Calculated properties

hexagonal PtMo₂Se₂Te₄ (space group P6̄m2) was studied in r2SCAN+rVV10, where its unit-cell edge length a equals 3.557 Å, its length of lattice vector c equals 20.84 Å, its mass per unit volume equals 7.673 g cm⁻³, its ⟨d_NN⟩ equals 2.666 Å, its smallest first-neighbour distance of tellurium equals 2.726 Å and its first-shell Te bond distance (max.) equals 2.726 Å.